r2SCAN gives Cs₃Re₄O₁₆P₃ (space group P-43m) a mean Bader charge on cesium atoms of 0.92 e, a mean Bader charge on rhenium atoms of 1.89 e, a mean Bader charge on phosphorus atoms of 3.86 e and a mean Bader charge on oxygen atoms of -1.37 e.
r2SCAN+rVV10 gives In2GaAlS4 (space group I-4) a mean Bader charge on indium atoms of 0.70 e, a mean Bader charge on gallium atoms of 1.31 e, a mean Bader charge on aluminum atoms of 2.33 e and a mean Bader charge on sulfur atoms of -1.26 e.